Calculated properties

| formula | symmetry | system | theory | remark | ratio of maximum to minimum island width | relative contribution of step edges parallel to [010] to the island perimeter [%] | relative contribution of step edges parallel to [011] to the island perimeter [%] |
|---|---|---|---|---|---|---|---|
| Ni | Fm-3m | large monolayer-high island on the (100) surface, non-reconstructed, 0 K Wulff shape, step directions considered: [010] and [011] | r²SCAN+rVV10 on rescaled PBEsol geometries | this method missed its lab check | 1.41 | 0.0 | 100 |